Task: estimate the r2SCAN+SOC result for Pb5S2SeTe2 (C2/m, monoclinic) (remark: doubtful: the gap is so narrow that the bands may be crossed or inverted).
Answer: calculated Eg (direct) 0.149 eV